Computed values

1. wurtzite GaN (space group P63mc), Ta on Ga's site, charge +1, spin 1/2, about Cs symmetry, nucleus: Ga with 4 N at 1.92 to 1.96 Å, 3.27 Å from the atom with the most spin, mean of 2 alike: DD-PBE0 on HSE06 geometries e²qQ/h for ⁶⁹Ga 11.8 MHz, site spin magnetisation (Voronoi-cell integration) 0.014 electrons